DFT results

We ran r²SCAN on CaNb5In4 [P4/mmm] and found that its volume is 21.6 Å³ per atom.
We ran r²SCANh on SnRb$_{5}$P$_{3}$ [Pnma, orthorhombic] and found that its net magnetic moment is 0.00 μB per atom.
When ordered K$_{0.5}$Na$_{0.5}$Cl [R-3m, rhombohedral] is calculated with r²SCAN+rVV10, the density is 2.15 g/cm³, the energy above competing phases is 18 meV/atom and the cohesive energy is 3.37 eV/atom. In the lab, K0.5Na0.5Cl (alloy, Fm-3m) shows a density of 2.0538 g/cm³ (X-ray density from lattice constant).
When Al$_{7}$ZnIr$_{8}$ [Pm-3m, cubic] (spin-orbit: if heavy) is calculated with the Boltzmann equation for a metal (on r²SCAN's electron-phonon coupling, with PBEsol's spin-orbit correction), the phonon-limited resistivity at 300 K in r2SCAN, with any correction for spin-orbit coupling is 2.34 μΩ cm, the phonon-limited resistivity at 300 K along the best direction in r2SCAN, with any correction for spin-orbit coupling is 2.34 μΩ cm, the ratio of the highest to the lowest resistivity by direction in r2SCAN, with any correction for spin-orbit coupling is 1.00, the mean free path of electrons at 300 K in r2SCAN, with any correction for spin-orbit coupling is 134.4 nm, the Drude lifetime of the electrons at 300 K is 112.8 fs and the resistivity at 300 K of a square wire 8 nm wide in r2SCAN, with any correction for spin-orbit coupling is 37.1 μΩ cm.
We ran PBEsol on AlTiOs$_{2}$ [Fm-3m, cubic] and found that its bulk modulus is 262 GPa.
When SnSe [R-3m] is calculated with rev-vdW-DF2, the net magnetic moment is 0.00 μB per atom.
When beta-FeB$_{4}$O$_{7}$ is calculated with r²SCAN+U, the shear modulus is 122 GPa and the Young's modulus is 310 GPa.
When V$_{3}$P$_{5}$ [Cm, monoclinic] is calculated with time-dependent r²SCAN, the main peak of electron energy loss by TDDFT is 22.2 eV.
When TaTiMgN$_{3}$ [P6$_{3}$mc, hexagonal] is calculated with r²SCAN, the bulk modulus is 260 GPa.
We ran perturbation theory (r²SCAN) on AuAgSb$_{2}$Te$_{2}$ [Cc, monoclinic] (temperature: 300, bands: hse06, carriers: holes, doping: 19) and found that its electronic permittivity, as AMSET was given it is 29.6.
When PtGeTe [Pca2$_{1}$, orthorhombic] (temperature: 600, bands: hse06, carriers: holes, doping: 19) is calculated with perturbation theory (r²SCAN), the electronic permittivity, as AMSET was given it is 25.2.
We ran Boltzmann equation in PET-MAD, on a structure that the potential relaxed and DFT didn't on ordered BeSe$_{0.5}$S$_{0.5}$ [I-42d, tetragonal] (temperature: 300) and found that its mean lattice thermal conductivity at 300 K by the Boltzmann equation in a learned potential is 53.59 W/(m K), its lattice thermal conductivity in its best direction at 300 K by the Boltzmann equation in a learned potential is 54.25 W/(m K), its lattice thermal conductivity in its worst direction at 300 K by the Boltzmann equation in a learned potential is 53.27 W/(m K), its ratio of the best direction's lattice thermal conductivity to the worst's at 300 K by the Boltzmann equation in a learned potential is 1.02, its mean lattice thermal conductivity with one isotope of each element at 300 K by the Boltzmann equation in a learned potential is 67.14 W/(m K) and its mean width of the phonons, as a share of their frequency, at 300 K by the Boltzmann equation in a learned potential is 0.26 %.
When PaNaO$_{3}$ [R-3c, rhombohedral] is calculated with r²SCAN+rVV10, the volume is 14.7 Å³ per atom.
We ran HSE06 on Cd$_{3}$Cu$_{9}$PbSb$_{3}$S$_{13}$ [R3, rhombohedral] and found that its computed least direct gap is 2.18 eV, its density is 5.15 g/cm³ and its energy above competing phases is 13 meV/atom.
When TcMo$_{9}$Ti$_{2}$ [P-3m1, trigonal] is calculated with r²SCAN, the volume is 15.5 Å³ per atom.
We ran HSE06 on MoPr$_{2}$B$_{2}$O$_{9}$ [P-1, triclinic] (remark: 4f levels left out) and found that its computed band gap is 5.00 eV.